DFT results

| Formula | Space group | Theory | Remark | Average volume per atom [Å3/atom] |
|---|---|---|---|---|
| MnCoFe2B2 | Fmm2 | DFT (LDA) | - | 8.3 |
| alpha-cobalt iodide | - | r2SCAN+rVV10 | not the ground state | 30.8 |